Calculations on Br2INa (space group #194) with HSE06 yield an a-axis length of 4.657 Å, a length of lattice vector c of 16.45 Å, a mass density of 3.330 g/cm^3, a mean nearest-neighbor separation of 2.787 Å and a shortest interatomic distance of 2.705 Å.

With HISS, we obtain for the (010) surface plane of Co5FeZr6 (space group #65) (13.3-Å-thick slab) a work function φ of 3.94 eV.

With HSE06, we obtain for the (10-11) surface plane of indium(III) telluride (In2Te3) (space group #167) (6.1-Å-thick slab) a CBM depth below vacuum of 4.46 eV.

Calculations on CN2Ti2V (space group #139) with TM yield a near-Fermi-level density of states (DOS, window half-width ≈ 0.2 eV) of 0.404 states/eV per atom.

With PBEsol, we obtain for the (0001) surface of Rh4Ni (space group R-3m) (10.7 Å film) a mean nearest-neighbor separation of 2.586 Å, a separation of the film's two opposite outermost atomic planes of 8.379 Å and a shortest interatomic distance of 2.549 Å.

Calculations on neutral H_i in GaK (space group #62) (32-atom supercell) with HSE06 yield a computed HOMO-LUMO gap of 0.000 eV.

Calculations on Ca2ZnSi (space group Fm-3m) with MS-PBEl yield a near-Fermi-level density of states (DOS, window half-width ≈ 0.4 eV) of 0.273 states/eV per atom.

Calculations on Cl_F in sodium hexafluorostannate (Na2SnF6) (space group #162) (substituted fraction x = 1/36) with LDA (remark: doubtful: it includes the strain energy of another functional's geometry) yield a ΔE_sub of 2.42 eV.

Calculations on Ni_Cu (next to 4 Au, 4 Cu and 4 Zn) in Au2Cu3Zn3 (space group #47) (substituted fraction x = 1/12) with SevenNet-0 (machine-learned potential) yield a ΔE_sub of 0.03 eV.

Calculations on P_Se (site 4 of 4) in a sheet of S2Se4Sn2Zr (substituted fraction x = 1/12) with MS2 (remark: doubtful) yield a work function φ of 6.28 eV.

Calculations on Bi substituting for Sn in antiperovskite Ca3SnO (space group Pm-3m) (1 in 8) with MACE-MPA-0+D3(BJ) (machine-learned potential) yield a ΔE_sub of 0.02 eV.

With PET-MAD-S 1.6 (machine-learned potential), we obtain for Cu2HfS4Tl2 (space group #12) a softest optical mode frequency at q = 0 (negative if unstable) of 27.21 1/cm.

With HSE06, we obtain for the (110) surface of ZrTa3Ga2 (space group Fmm2) (6.7 Å film) (remark: doubtful: it includes the strain energy of another functional's geometry) a specific surface energy of 2.43 J m⁻².

With HSE06, we obtain for PtRh4Ti5 (space group #123) a computed electronic band gap of 0.00 eV.

With HSE06, we obtain for neutral Sn_Mn in InMn2Pd4Sn (space group #166) (32-atom supercell, elemental reference states) (remark: doubtful: it includes the strain energy of another functional's geometry) a formation energy of 1.12 eV.

With r2SCAN+rVV10, we obtain for the (110) surface plane of Co2Fe3Pd (space group #123) (7.7-Å-thick slab) a work function φ of 4.85 eV.

Calculations on Hf_Nb in 2H-niobium diselenide (space group #194) (substituted fraction x = 1/8) with rVV10 (remark: doubtful: the cells may differ in a second way, such as a distortion that only some of them made, so their differences needn't come from the stated change) yield a ΔE_sub of -0.60 eV.

With PBEsol, we obtain for AsNi5 (space group #12) (remark: without LO-TO splitting) an ω_max(Γ) of 317 1/cm.

With rev-vdW-DF2, we obtain for an ultrathin sheet of zirconium trisulfide (ZrS3) (space group #11) (2 monolayers) a cleaving energy of 0.33 J m⁻².

Calculations on the (010) surface plane of GeNiPt5Si2 (space group #38) (17.3-Å-thick slab) with PET-OMat-S (machine-learned potential) yield a specific surface energy of 1.40 J m⁻².

With HISS, we obtain for Tl substituting for In in In6Ga2PtO8 (space group Fm-3m) (1 in 12) a computed largest spacing between adjacent energy levels near the Fermi level of 1.882 eV and a computed HOMO-LUMO gap of 1.882 eV.

With r2SCAN, we obtain for the (100) surface plane of CsRbSbTl (space group #44) (6.9-Å-thick slab) a work function φ of 2.51 eV.

Calculations on PTe2Ti2 (space group #166) with LDA yield a near-Fermi-level density of states (DOS, window half-width ≈ 0.2 eV) of 0.461 states/eV per atom.

With r2SCAN, we obtain for the (100) surface of Rh2CoSb (space group I4/mmm) (5.9 Å film) a mean nearest-neighbor separation of 2.624 Å, a separation of the film's two opposite outermost atomic planes of 4.410 Å and a shortest interatomic distance of 2.563 Å.